DFT results

C8H18BBr2NO2 [P-1] | r²SCAN+rVV10 shifted to the HSE06 gap | refractive index at long wavelengths: 1.62 | electronic permittivity: 2.61 | refractive index at 589 nm: 1.63 | birefringence at long wavelengths: 0.044 | birefringence at 589 nm: 0.047 | Abbe number: 55
Yb [Im-3m] | DFT (r2SCAN) | reflectance (450 nm): 65 % | reflectance (550 nm): 62 % | reflectance (633 nm): 60 % | reflectance (650 nm): 59 %
SnIn2Ag2S6 [C2/m] | DFT (r2SCAN) | elastic constant (C44): 14.8 GPa | elastic constant (C55): 13.1 GPa | elastic constant (C66): 35.5 GPa | elastic constant (C15): -15.6 GPa | elastic constant (C25): -7.8 GPa | elastic constant (C35): -25.7 GPa
CrRuIr4 [C2/m] | DFT (r2SCAN) | sizes of spin moments (with spin-orbit coupling, Cr): 2.40 μB | sizes of spin moments (with spin-orbit coupling, Ru): 0.28 μB
ZnPd3La2Si4 [P-4m2] | DFT (r2SCAN) | plasma frequency: 4.62 eV | rms Fermi velocity: 6.66 ×10⁵ m/s | resistivity times mean free path: 15.8 ×10⁻¹⁶ Ω m² | lowest plasma frequency: 2.84 eV | highest plasma frequency: 5.29 eV | resistivity times mean free path along best axis: 12.2 ×10⁻¹⁶ Ω m²
Ti4CAs2P [P-3m1] | DFT (r2SCAN) | nearest neighbours (Ti–C): 2.24 Å | nearest neighbours (Ti–P): 2.41 Å | nearest neighbours (Ti–As): 2.58 Å
Tl2MnCl3F [Immm] | r²SCAN+U+rVV10 | hole mass (along b): 3.1 m_e | hole mass (along a): 3.6 m_e | hole mass (along c): 6.3 m_e
Ba8SrAu4 [C2/m] | DFT (r2SCAN) | volume: 50.3 Å³/atom
In5Pt2Ba [Immm] | DFT (r2SCAN) | resistivity times mean free path along worst axis: 29.6 ×10⁻¹⁶ Ω m²
Mn3CrAs4 [P2/m] | DFT (r2SCAN) | shear modulus: 46.5 GPa | Young's modulus: 112 GPa | Poisson ratio: 0.21 | density: 6.16 g/cm³ | hydrostatic bulk modulus: 64.1 GPa | universal anisotropy index: 0.33
ZnCu2SiTe3S [Cm] | hybrid DFT (HSE06) | theoretical least direct gap: 1.27 eV | theoretical band gap with spin-orbit coupling: 1.01 eV | theoretical least direct gap with spin-orbit coupling: 1.16 eV
MoNa3F6 [P21/c] | r²SCAN+U | mean electron effective mass: 0.58 m_e